Calculated properties

DFT-HSE06 run on Ag3InF6 (R3) finished: calculated least direct gap = 2.63 eV
DFT-HSE06 run on La3Al5O12 garnet finished: calculated least direct gap = 5.20 eV
DFT-HSE06 run on Ba2VS4 (Pnma, No. 62) finished: calculated least direct gap = 1.38 eV
DFT-HSE06 run on rock-salt LaP (Fm-3m) finished: calculated least direct gap = 0.50 eV, calculated band gap with spin-orbit coupling = 0.07 eV, density = 5.09 g/cm³, energy above competing phases = -221 meV/atom [measured: density 5.18 g/cm³ (cubic)]
DFT-HSE06 run on La3Bi5O8I4Cl4 (P4mm, No. 99) finished: calculated least direct gap = 2.65 eV
DFT-HSE06 run on ZnWN2 (P63/mmc) finished: calculated least direct gap = 2.39 eV, calculated band gap with spin-orbit coupling = 0.95 eV
DFT-HSE06 run on ThMo6Se8 (R-3, No. 148) finished: calculated least direct gap = 1.37 eV
DFT-HSE06 run on Tl4WO5 (I4, No. 79) finished: calculated least direct gap = 3.03 eV, calculated band gap with spin-orbit coupling = 2.48 eV
DFT-HSE06 run on tetragonal scheelite BiVO4 (I4_1/a, No. 88) finished: calculated least direct gap = 3.49 eV, density = 7.08 g/cm³, energy above competing phases = 25 meV/atom [measured: BiVO4 (pucherite, Pbcn): density 6.57 g/cm³]
r2SCAN+rVV10 run on SrMg3ZnTe5 (P2_13, No. 198) finished: calculated least direct gap = 2.61 eV
DFT-HSE06 run on Ba3AlTe4Br (I4/mcm) finished: calculated least direct gap = 2.68 eV, calculated band gap with spin-orbit coupling = 2.54 eV
DFT-HSE06 run on ordered Hf0.5Zr0.5O2 (P-1, No. 2) finished: calculated least direct gap = 6.12 eV